Calculations on a substitutional Zn impurity at the Si site in β-silicon nitride in #176 (charge -1, spin 1/2, about Cs symmetry, nucleus: Si with 4 N at 1.73 to 1.74 Å, 3.33 Å from the atom with the most spin, mean of 2 alike) with PBEsol on HSE06 geometries (remark: the isotropic part lacks core polarization) yield an isotropic hyperfine interaction with the ²⁹Si nucleus of 3.37 MHz and a ²⁹Si dipolar hyperfine coupling T (A∥ = a_iso + 2T) of -0.40 MHz. Calculations on a Ga atom (bonded to 4 O; 3.97 Å from the defect) (the higher in coupling of 2 such) at interstitial H (charge -1; as H on metal; nearest metals Zn at 1.6 Å, In at 1.8 Å, Ga at 2.5 Å, Zn at 3.0 Å and In at 3.2 Å) in amorphous InGaZnO4 (cooled at 270 K/ps) with HSE06 on r2SCAN geometries (remark: such values missed their lab check; a learned potential made the glass; usually not the lowest form at this charge) yield a ⁷¹Ga NMR quadrupolar coupling parameter C_Q of 18.4 MHz. Calculations on the silyl-transfer reaction Ta(CH3)3Cl2 + Si2H6 → Ta(SiH3)(CH3)3Cl + SiH3Cl in the gas phase with ωB97X-D3(BJ) yield a ΔrS(298 K, 1 bar) of 0.2 J/(mol K) and a zero-point energy correction to the reaction enthalpy of 2.2 kJ mol⁻¹. With LAK on r2SCAN geometries, we obtain for a Ga atom (bonded to 4 O at 1.83 to 1.86 Å) (the lower in coupling of 2 such) in amorphous Ga-Zn oxide (Ga:Zn = 5:1) (defect-free, quenched sample 2) (remark: such values missed their lab check; a learned potential made the glass) a ⁷¹Ga NMR quadrupolar coupling parameter C_Q of 9.4 MHz.